First-principles data

DD-r²SCAN run on monoclinic hafnium oxide [P2_1/c, #14], La_Hf-V_O, O site type: 3 × Hf at mean 2.08 Å, spin polarization 0 μB at q = +1 and 1 μB at q = 0 (remark: the host also self-traps holes; such barriers missed their lab check, and real ones can be far lower) finished: Marcus barrier for hole capture in charge state 0 = 1.83 eV
HSE run on silicon-I, V_Si-Cl_i, total spin moment of 1 μB in the +2 charge state and 0 μB in the +1 charge state (remark: may be a broken-symmetry spin state; other motions may carry the capture; such barriers missed their lab check, and real ones can be far lower) finished: Marcus-theory energy barrier to electron capture, initial charge +2 = 2.42 eV